Calculated properties

We ran r2SCAN on HSE06 geometries on a missing N atom in GaN (charge +2, spin 1/2, about C3v symmetry, nucleus: Ga with 4 N at 1.94 to 1.95 Å, 3.25 Å from the atom with the most spin) (remark: this charge is never the stable one) and found that its nuclear quadrupole coupling constant (NQCC) of gallium-69 is -4.44 MHz and its N↑ − N↓ in the atom's Voronoi cell is 0.002 electrons.

We ran HSE06 on the vacancy–Si complex (V_{Ga}–Si_{Ga}) in beta-Ga₂O₃ (C2/m) (charge -1, spin 1/2, on the Ga site with 4 O at a mean 1.84 Å and the Ga site with 4 O at a mean 1.84 Å, about Cs symmetry, nucleus: Ga with 6 O at 1.91 to 2.05 Å, 2.05 Å from the atom with the most spin, mean of 2 alike) (remark: this charge is never the stable one) and found that its nuclear quadrupole coupling constant (NQCC) of gallium-69 is 11.1 MHz, its η is 0.58, its N↑ − N↓ in the atom's Voronoi cell is -0.005 electrons, its l = 0 projected spin population in the atom's PAW sphere is -0.005 electrons, its p-projected spin magnetization within the atom's PAW sphere is -0.005 electrons and its Nd↑ − Nd↓ in the atom's PAW sphere is 0.003 electrons.

When Si on Ga's site next to a vacancy of In in InGaZnO4 (P2/m) (Ga and Zn ordered in rows, charge -1, spin 1/2, on the In site with 6 O at a mean 2.19 Å, about C1 symmetry, nucleus: Ga with 5 O at 1.87 to 2.15 Å, 4.79 Å from the atom with the most spin) is calculated with HSE06 (remark: the sign means little, as η is near 1), the nuclear quadrupole coupling constant (NQCC) of gallium-69 is -7.59 MHz and the η is 0.95.